| Crystal | Symmetry | System | Functional | Remark | Result | measured |
|---|---|---|---|---|---|---|
| NaCaSnSbO6 | R-3 | - | DFT (r2SCAN) | - | G-modulus 47.9 GPa; tensile modulus 124 GPa | - |
| Hf6W3Mo2Re6Zn | R-3m | - | DFT (r2SCAN) | - | atomic volume 17.4 Å3/atom | - |
| AsS7 | P1 | - | DD-RSH-CAM with spin-orbit coupling | - | offset of the lowest direct gap above the band gap calculated with DD-RSH-CAM 0.16 eV | - |
| Ni9Cu3Zn4N4 | Pm-3m | - | DFT (r2SCAN) | - | formation energy -0.08 eV/atom | - |
| LiBiIn4Al4F30 | P-1 | - | r2SCAN+rVV10 | - | formation energy -3.15 eV/atom | - |
| Pd2Tl2In | P-3m1 | - | DFT (r2SCAN) | - | G-modulus 27 GPa; tensile modulus 72 GPa | - |
| NiPtZn2(101) surface | P4/mmm | without spin polarization | DFT (r2SCAN) | - | γ_surf 1.74 J/m^2 | - |
| beta-HgB4O7(010) surface | - | - | DFT (r2SCAN) | - | γ_surf 0.89 J/m^2 | - |
| W18C18H | P-6m2 | without spin polarization | DFT (r2SCAN) | - | atomic volume 10.2 Å3/atom | - |
| CaCe3Co4Si4 | P4mm | - | DFT (r2SCAN) | - | K0 65 GPa | - |
| MgNb4O10 | P1 | - | DFT (r2SCAN) | - | net magnetization 0.00 μB per atom | - |
| Ba5Y8Mn4O21 | I4/m | - | r2SCAN+U | - | atomic volume 14.6 Å3/atom | - |
| CsCl-type RbI | Pm-3m | - | hybrid DFT (HSE06) | - | calculated Eg 4.56 eV | RbI (rocksalt, Fm-3m): band gap 6.1 eV |
| Ga2AlIrO6 | P21/m | carriers: electrons | HSE06 with spin-orbit coupling where it matters, at 300 K | - | electron density-of-states effective mass (HSE06) 0.35 m_0 | - |
| Mo2S7 | P3m1 | - | r2SCAN+rVV10 | - | atomic volume 19.9 Å3/atom | - |
| TaN2H | R3m | - | r2SCAN+rVV10 | - | atomic volume 10.9 Å3/atom | - |
| AlTa4Te4(100) surface | Pbam | - | DFT (r2SCAN) | on (100), nearest to Ta and Te | DFT-r2SCAN reaction barrier for H2 dissociation starting from the free molecule and clean surface 1.12 eV; energy of the H2 dissociation transition state with the r2SCAN functional 1.12 eV | - |
| Na2Sn3ON2 | Cm | - | r2SCAN+rVV10 | - | formation energy -0.44 eV/atom | - |
| 4H-GaAs | - | - | DD-r2SCANH with spin-orbit coupling | - | calculated Eg 1.27 eV | GaAs (zincblende, F-43m): band gap 1.43 eV |
| Ca3Y3ScAl6Sn3O24 | R-3c | neutral oxygen vacancy (V_O) | r2SCAN+rVV10 | - | change in net magnetic moment per vacancy 0.00 μ_B | - |
| Nd3SbTe3 | P213 | - | r2SCAN+rVV10 | - | K0 59 GPa | - |
| Nd3Ru4Ge13 | Pm-3n | - | DFT (r2SCAN) | 4f moments left out | net magnetization 0.00 μB per atom | - |
| Y2AlSi | P21/m | - | DFT (r2SCAN) | - | K0 78 GPa | - |
| ordered Ga0.25Al1.75O3 | R-3 | - | hybrid DFT (HSE06) | - | bandgap calculated with spin–orbit coupling (SOC) 7.41 eV | - |
| Sr3SnSe3S | R3m | - | r2SCAN+rVV10 | - | donor level depth EC − ED (hydrogenic model) 12.3 meV; donor Bohr radius 30.4 Å; total (electronic + ionic) dielectric constant ε0 for screening of a point charge 18.6 | - |
| Ta12InGa3C8Sb | P3m1 | - | DFT (r2SCAN) | - | formation energy -0.56 eV/atom | - |
| Ir15Ga16 | Cmmm | neutral iridium vacancy (V_Ir), Ir-rich regime | DFT (r2SCAN) | - | formation enthalpy 0.02 eV | - |
| TlZn8Te6Se3 | P1 | - | r2SCAN+rVV10 | - | atomic volume 27.2 Å3/atom | - |
| LaCoGe(001) surface | P4/nmm | - | DFT (r2SCAN) | - | work function Φ 2.00 eV | - |
| In3GaGeTe4 | Pa-3 | - | hybrid DFT (HSE06) | - | calculated minimum vertical gap between the valence and conduction bands 1.16 eV | - |
| PrRhS3 | Pnma | - | DFT (r2SCAN) | - | G-modulus 48 GPa; tensile modulus 126 GPa | - |
| ordered In0.5Ga0.5F2(001) surface | Pnma | - | DFT (r2SCAN) | - | γ_surf 0.18 J/m^2 | - |